| Formula | Space group | Functional | Result |
|---|---|---|---|
| Sr3CaRh | C2221 | r2SCAN+rVV10 | colour CIELAB (L*) 77; colour CIELAB (a*) 1; colour CIELAB (b*) 6; colour CIELAB (C*) 6 |
| cubic As7 Ga8 P1 | F-43m | r²SCAN | mean Bader basin volume (Ga) 16.4 Å³; mean Bader basin volume (As) 28.6 Å³; mean Bader basin volume (P) 27.1 Å³ |
| tetragonal Ir3 La2 Ru1 Si4 | P-4m2 | r²SCAN | interband ε2 (3 eV) 12; interband ε2 (5 eV) 9.0 |
| Hf2Co3Zn | R-3m | r²SCAN | permittivity at 633 nm (ε1) -1.5; permittivity at 633 nm (ε2) 25 |
| C26H26Br2N4O2 | P-1 | r2SCAN+rVV10 | energy above hull 237 meV/atom; cohesive energy 4.90 eV/atom; density 1.68 g/cm³ |
| orthorhombic Al1 Ti1 | Pmma | r²SCAN | elastic constant (C11) 220 GPa; elastic constant (C12) 77.6 GPa; elastic constant (C13) 55.6 GPa; elastic constant (C22) 194 GPa; elastic constant (C23) 72.7 GPa; elastic constant (C33) 211 GPa |
| trigonal Cr2 Ni1 O8 Pb1 | P-3m1 | r2SCAN+U | electrons per atom (filled shells, Cr 3d) 3.9; band centre from the valence band top (filled shells, Cr 3d) -3.69 eV; electrons per atom (filled shells, O 2p) 4.7; band centre from the valence band top (filled shells, O 2p) -2.29 eV |
| orthorhombic Ba1 Cu1 Ho1 Te3 | Cmcm | r2SCAN+rVV10 | distance to the next valence band 0.01 eV |
| monoclinic Au1 Nb1 Ta1 | P2_1/m | r²SCAN | shear modulus 65.4 GPa; Young's modulus 176 GPa; Poisson ratio 0.35; density 14.8 g/cm³; hydrostatic bulk modulus 195 GPa; universal anisotropy index 0.51 |
| orthorhombic Ir1 Mg2 Zn1 | Pmmn | r²SCAN | states at the Fermi level 0.38 per eV per atom |
| K2MnV4O12 | P21/c | r2SCAN+U | site moments (Mn) 4.12 μB |
| orthorhombic Cu2 I4 Rb1 Tl1 | I222 | r2SCAN+rVV10 shifted to the HSE06 gap | onset of direct absorption at 1 per μm 3.75 eV; calculated onset above band gap 0.08 eV; onset of direct absorption at 10 per μm 3.78 eV; direct absorption at 589 nm 0.00 per μm; efficiency of an ideal solar cell 0.5 μm thick by direct absorption 0.4 % |
| Na2Ag2USe4 | C2/m | r2SCAN shifted to the HSE06 gap | refractive index at 589 nm (along a) 2.45; refractive index at 589 nm (perpendicular to the ab plane) 2.72; refractive index at 589 nm (along b) 2.75 |
| monoclinic Ag2 Ba5 Ir1 | C2/c | r²SCAN | plasma frequency 1.38 eV; rms Fermi velocity 2.35 ×10⁵ m/s; resistivity times mean free path 66.1 ×10⁻¹⁶ Ω m²; lowest plasma frequency 1.20 eV; highest plasma frequency 1.50 eV; resistivity times mean free path along best axis 57.0 ×10⁻¹⁶ Ω m² |
| triclinic Fe1 Mn3 O24 P6 Sn2 | P1 | r2SCAN+U | other spins edge below the valence band top 1.56 eV; other spins edge above the conduction band bottom 1.35 eV |
| Gd3Bi5O12 | I-43m | r²SCAN | shear modulus 40.4 GPa; Young's modulus 101 GPa; Poisson ratio 0.25; density 8.35 g/cm³; hydrostatic bulk modulus 66.4 GPa; universal anisotropy index 0.15 |
| cubic Cu1 Fe1 Pd1 Rh1 | F-43m | r²SCAN | elastic constant (C11) 239 GPa; elastic constant (C12) 178 GPa; elastic constant (C44) 121 GPa |
| cubic Cd3 Mn1 S4 | P-43m | r2SCAN+rVV10 | formation energy -0.9 eV per atom |
| ZrMn3B2 | P6/mmm | r²SCAN | colour CIELAB (L*) 76; colour CIELAB (a*) 0.00; colour CIELAB (b*) 2; colour CIELAB (C*) 2 |
| Ca2AgGe2 | P4/mbm | r²SCAN | resistivity times mean free path along worst axis 31.0 ×10⁻¹⁶ Ω m² |
| trigonal Ba1 O8 Rh1 V2 | P-3 | r²SCAN | Neel temperature 19 K; mean field temperature 27 K; Curie Weiss temperature 21 K; magnon bandwidth 20 meV; fastest magnon speed 2.5 km/s; slowest magnon speed 1.7 km/s |
| triclinic Cl8 H2 P1 Rb1 | P-1 | r2SCAN+rVV10 | field gradient Vzz (H) 2.20 ×10²¹ V/m²; field gradient's asymmetry (H) 0.02; quadrupole coupling size (H) 0.152 MHz; highest NQR line (H) 0.115 MHz |
| monoclinic K2H2P2O6·2H2O | P2_1/c | r2SCAN + SOC | r2SCAN gap with the coupling 5.88 eV |
| Sr2AgNpS5 | Cmc21 | r²SCAN | energy above hull 69 meV/atom; cohesive energy 4.54 eV/atom; density 5.14 g/cm³; formation energy with spin-orbit coupling -1.701 eV/atom |
| cubic Al1 Sn1 Ta6 | Pm-3 | r²SCAN | nearest neighbours (Ta–Ta) 2.58 Å; nearest neighbours (Ta–Al) 2.92 Å; nearest neighbours (Ta–Sn) 2.94 Å |
| hexagonal B2 Rh3 Tb1 | P6/mmm | r²SCAN | shear modulus 114 GPa; Young's modulus 292 GPa; Poisson ratio 0.28; density 10.4 g/cm³; hydrostatic bulk modulus 226 GPa; universal anisotropy index 0.26 |
| cubic Ba2 O6 Pa1 W1 | Fm-3m | r2SCAN+U | largest spin moment within a sphere 1.40 μB |
| Sc2CoZn16 | R3m | r²SCAN | magnetic moment 0.0 μB per atom |
| NiPd2Sb2 | Ibam | r²SCAN | mean Bader charge (Ni) -0.17 e; mean Bader charge (Pd) -0.32 e; mean Bader charge (Sb) 0.41 e |
| orthorhombic Tb1 Te3 | Cmcm | r2SCAN+rVV10 | electrons per atom (filled shells, Tb 5d) 2.1; electrons per atom (filled shells, Te 5s) 1.8; band centre from the Fermi level (filled shells, Te 5s) -11.16 eV; electrons per atom (filled shells, Te 5p) 4.2; band centre from the Fermi level (filled shells, Te 5p) -2.79 eV |
| monoclinic C15H21BrO2 | P2_1 | r2SCAN+rVV10 | electrons per atom (filled shells, C 2p) 2.9; band centre from the valence band top (filled shells, C 2p) -4.31 eV; electrons per atom (filled shells, H 1s) 0.7; band centre from the valence band top (filled shells, H 1s) -4.77 eV; electrons per atom (filled shells, O 2p) 4.7; band centre from the valence band top (filled shells, O 2p) -3.58 eV |
| cubic Ir3 Pa1 | Pm-3m | r²SCAN | mean Bader charge (Pa) 1.79 e; mean Bader charge (Ir) -0.60 e |